HISS gives a near-interface Si dangling bond (three N neighbours) with an extra H, Si3N4 on polar-face Al0.25Ga0.75N (a-Si3N4/Al0.25Ga0.75N(000-1) N-face, interface 2, 1.0 Å into the a-Si3N4) (remark: one site in one model; shallow levels aren't counted; a lower structure may be missing; a form with H as a separate proton is probably lower) a stable charge across the gap of Al0.25Ga0.75N of 0.00 e.